Task: estimate the r2SCAN meta-GGA result for Ba3Sc4O9 [#148].
Answer: vibrational free energy at 50 K 55 meV atom⁻¹, vibrational free energy at 100 K 53 meV atom⁻¹, vibrational free energy at 200 K 42 meV atom⁻¹, vibrational free energy at 298 K 22 meV atom⁻¹, vibrational free energy at 600 K -77 meV atom⁻¹ and vibrational free energy at 1000 K -265 meV atom⁻¹

Task: estimate the r²SCAN+SOC result for holes in CdZn3Te4 [#215].
Answer: thermoelectric power (TEP) at room temperature with doping of 1e+18 per cubic centimetre 465 uV/K, thermoelectric power (TEP) at room temperature with doping of 1e+19 per cubic centimetre 271 uV/K, thermoelectric power (TEP) at room temperature with doping of 1e+20 per cubic centimetre 105 uV/K and thermoelectric power (TEP) at room temperature with doping of 1e+21 per cubic centimetre 30 uV/K

Task: estimate the r2SCAN meta-GGA result for CaBiRuO6 [#163] (600 K).
Answer: κ-weighted median phonon group velocity for transport along the least conductive direction 1.5 km/s and median heat-carrier lifetime in the least thermally conductive direction 7.2 ps

Task: estimate the r2SCAN meta-GGA result for La3GaO6 [#36] (remark: signs depend on the cell's orientation).
Answer: e15 coefficient 0.20 C/m2, e24 coefficient 0.09 C/m2, e31 coefficient -0.22 C/m2, e32 coefficient -0.38 C/m2 and e33 coefficient -0.06 C/m2